Compound, Symmetry, System, Method, Result, observed
B2GdIr3, P6/mmm, (30-31) facet, r²SCAN, work function 4.28 eV, -
CoGe2La, Cmcm, -, r²SCAN, volume per atom 19.4 Å³ per atom, -
TmPd15In4, P4/mmm, "neutral In vacancy, In-rich", r²SCAN, defect formation enthalpy ΔHf 3.45 eV, -
Nb2O11Sr6, P1, point defect S_Nb, the study of a defect in HSE06 (with r²SCAN's lattice and size correction), "HSE06 donor charge transition level below the conduction band minimum 1.76 eV; defect acceptor ionization energy EA − EV calculated with HSE06 3.38 eV; HSE06 ionization energy of the deepest defect level, measured from the nearer band edge 1.76 eV", -
Al6O12SSr4, I-43m, -, "r²SCAN+U ΔSCF, scaled to measurement", "estimated E_abs (Ce³⁺, lowest 4f→5d) 3.83 eV", -
CrNi27Si26, Pm-3m, nonmagnetic calculation, r²SCAN, crystallographic density Dx 6.64 g/cm^3; crystal binding energy relative to isolated atoms 4.89 eV atom⁻¹; total DOS at the Fermi energy 0.425 per eV per atom, -
AuCu, Imma, -, r²SCAN, crystallographic density Dx 14.87 g/cm^3; E_compound − E_competing phases -5 meV per atom; crystal binding energy relative to isolated atoms 3.71 eV atom⁻¹; total DOS at the Fermi energy 0.26 per eV per atom, "AuCu (tetra-auricupride, P4/mmm): density 15.03 g/cm³"
Ga6La, P4/nbm, (211) facet, r²SCAN, surface energy σ 0.86 J/m2, -